the transition state of the gas-phase ligand exchange MoO2Br2 + GeH4 → MoH(O)2Br + GeH3Br (singlet path) was studied in ωB97X-D3(BJ), where its Ge-Br distance (forming bond) equals 2.64 Å and its Mayer bond order of the forming Ge-Br bond equals 0.48.